According to HSE06 (partly with r2SCAN force constants) + T-matrix and Boltzmann transport, platinum incorporated on the carbon sublattice in 4H-carborundum (4H phase, neutral defect at the cubic (k) C site, averaged over crystal directions) (remark: the same calculation in r2SCAN missed its lab check; rough, as it's largely extrapolated to long waves; from a small supercell, whose images affect the defect strongly) has a lattice thermal conductivity at 300 K (1e21 defects/cm³) of 30.9 W/(m K).
At the HSE06 (partly with r2SCAN force constants) + T-matrix and Boltzmann transport level, Be on Al's site in α-Al2O3 (space group R-3c) (charge -1, Be relaxed off the site, no free-carrier scattering, 1e20 defects/cm³, averaged over directions) (remark: the same calculation in r2SCAN missed its lab check on dopants that give free carriers; the defect's scattering is probably a little low) shows a lattice thermal conductivity at 300 K (with only the defect's force-constant change) of 32.4 W/(m K).
At the r2SCAN + T-matrix and Boltzmann transport level, a silicon interstitial defect in hexagonal gallium mononitride (q = +4, defect density 1×10²⁰ cm⁻³, without phonon-carrier scattering, orientational average) (remark: this method missed its lab check on dopants that give free carriers; the defect's scattering is probably a little low) shows a lattice thermal conductivity at 300 K (with only the defect's force-constant change, as if it had no mass) of 78.9 W/(m K).
At the PBEsol (partly with r2SCAN force constants) + T-matrix and Boltzmann transport level, a molybdenum interstitial defect in 2H-aluminium nitride (defect charge q = 0, n_def = 1 × 10^20 cm^-3, orientation-averaged) (remark: the same calculation in r2SCAN missed its lab check; from a small supercell, whose images affect the defect strongly) shows a lattice thermal conductivity at 300 K (free paths limited by boundaries to 20 nm) of 23.6 W/(m K), a lattice thermal conductivity at 300 K (free paths limited by boundaries to 100 nm) of 44.1 W/(m K) and a lattice thermal conductivity at 300 K (free paths limited by boundaries to 1000 nm) of 70.9 W/(m K).
According to PBEsol (partly with r2SCAN force constants) + T-matrix and Boltzmann transport, a vacancy on Ga's site in α-Ga2O3 (space group R-3c) (charge -3, no free-carrier scattering, 1e20 defects/cm³) (remark: the same calculation in r2SCAN missed its lab check on dopants that give free carriers; the defect's scattering is probably a little low; the change in the bonds probably reaches beyond the atoms calculated; a lower structure may have been missed; this charge state may not be the stable one) has a lattice thermal conductivity at 300 K (perpendicular to c) of 12.3 W/(m K) and a lattice thermal conductivity at 300 K (along c) of 12.6 W/(m K).
At the PBEsol (partly with r2SCAN force constants) + T-matrix and Boltzmann transport level, phosphorus incorporated on the hafnium sublattice in monoclinic hafnium(IV) oxide (q = -1, P relaxed off-site, no electron–phonon scattering, defect density 1e20 cm⁻³, isotropic average) (remark: the same calculation in r2SCAN missed its lab check on dopants that give free carriers; the host's anharmonic force constants fit less well than usual) shows a lattice thermal conductivity at 300 K (with only the defect's mass change) of 12.3 W/(m K).
According to PBEsol (partly with r2SCAN force constants) + T-matrix and Boltzmann transport, interstitial Zn in C (space group Fd-3m) (charge +2, no free-carrier scattering) (remark: the same calculation in r2SCAN missed its lab check on dopants that give free carriers; may not be converged in the phonon mesh; rough, as it's largely extrapolated to long waves; from a small supercell, whose images affect the defect strongly) has a lattice thermal conductivity at 300 K (1e21 defects/cm³) of 63.2 W/(m K).
According to HSE06 (partly with r2SCAN force constants) + T-matrix and Boltzmann transport, interstitial Fe in β-Si3N4 (space group P63/m) (charge +1, 3 unpaired electrons, no free-carrier scattering, 1e20 defects/cm³, averaged over directions) (remark: the same calculation in r2SCAN missed its lab check on dopants that give free carriers; the defect's scattering is probably a little low; leaves out scattering by the defect's spin or reorientation; this method makes the pure crystal's conductivity far too high) has a lattice thermal conductivity at 300 K (free paths limited by boundaries to 20 nm) of 23.7 W/(m K), a lattice thermal conductivity at 300 K (free paths limited by boundaries to 100 nm) of 57.8 W/(m K) and a lattice thermal conductivity at 300 K (free paths limited by boundaries to 1000 nm) of 106 W/(m K).
At the HSE06 (partly with r2SCAN force constants) + T-matrix and Boltzmann transport level, phosphorus incorporated on the boron sublattice in c-boron nitride (q = +1, S = 1/2, no scattering by free electrons or holes) (remark: the same calculation in r2SCAN missed its lab check on dopants that give free carriers; the defect's scattering is probably a little low; leaves out scattering by the defect's spin or reorientation) shows a lattice thermal conductivity at 300 K (1e17 defects/cm³) of 903 W/(m K), a lattice thermal conductivity at 300 K (1e18 defects/cm³) of 890 W/(m K), a lattice thermal conductivity at 300 K (1e19 defects/cm³) of 792 W/(m K), a lattice thermal conductivity at 300 K (1e20 defects/cm³) of 499 W/(m K) and a lattice thermal conductivity at 300 K (1e21 defects/cm³) of 219 W/(m K).
At the r2SCAN + T-matrix and Boltzmann transport level, magnesium incorporated on the gallium sublattice in zinc-blende gallium monophosphide (space group F-43m) (net charge -1 per defect, number density 1 x 10^20/cm^3, scattering by free charge carriers excluded) (remark: this method missed its lab check on dopants that give free carriers; the defect's scattering is probably a little low) shows a lattice thermal conductivity at 300 K (free paths limited by boundaries to 20 nm) of 7.02 W/(m K), a lattice thermal conductivity at 300 K (free paths limited by boundaries to 100 nm) of 16.6 W/(m K) and a lattice thermal conductivity at 300 K (free paths limited by boundaries to 1000 nm) of 35.5 W/(m K).
At the HSE06 (partly with r2SCAN force constants) + T-matrix and Boltzmann transport level, tantalum incorporated on the indium sublattice in zinc-blende indium monophosphide (space group F-43m) (net charge +2 per defect, number density 1 x 10^20/cm^3, scattering by free charge carriers excluded) (remark: the same calculation in r2SCAN missed its lab check on dopants that give free carriers; from a small supercell, whose images affect the defect strongly) shows a lattice thermal conductivity at 300 K (with only the defect's mass change) of 38.2 W/(m K).
According to r2SCAN + T-matrix and Boltzmann transport, gallium incorporated on the magnesium sublattice in rock-salt magnesium monoxide (net charge +1 per defect, number density 1 x 10^20/cm^3, scattering by free charge carriers excluded) (remark: this method missed its lab check on dopants that give free carriers; the defect's scattering is probably a little low) has a lattice thermal conductivity at 300 K (with only the defect's force-constant change) of 50.9 W/(m K).